Simulation summary

Compound & Symmetry & Theory & Electron effective mass [m_0] \\
\hline
LaSeS & Cm & DFT (r2SCAN) & 0.59 \\
ZrSi₂O₆ & P-31m & DFT-LDA & 0.94 \\
Ag₃TaSSe₃ & R3m & rev-vdW-DF2 & 0.41 \\
Li₂AcAlTe₃S & Cm & DFT (PBEsol) & 0.49 \\